orthorhombic Pd2PtCo in Pmm2, no. 25 by WC -> density of states within about 0.2 eV of the Fermi level 1.024 states/eV per atom, mean Fermi velocity 3.409 10⁵ m/s, spin polarisation near the Fermi level -46.02 %, largest spin moment on one atom 2.043 μB
hexagonal In2CN2O2 in P63/mmc, no. 194 by PBEsol -> elastic constant C33 224.9 GPa, elastic constant C44 13.18 GPa, Poisson's ratio (Hill average) 0.434, longitudinal speed of sound in a polycrystal 5.396 km/s, transverse speed of sound in a polycrystal 1.843 km/s, elastic Debye temperature 269.0 K
trigonal NiCo2HfSi5 in P3m1, no. 156 by HSE06 -> density of states within about 0.2 eV of the Fermi level 0.258 states/eV per atom
rhombohedral SnMg2Pb2Se5 in R3m, no. 160 by PET-MAD-S 1.6 (machine-learned potential) -> shear modulus (Hill average) 28.58 GPa, Young's modulus (Hill average) 72.95 GPa, elastic constant C11 85.76 GPa, elastic constant C12 34.41 GPa, elastic constant C13 39.40 GPa, elastic constant C33 91.53 GPa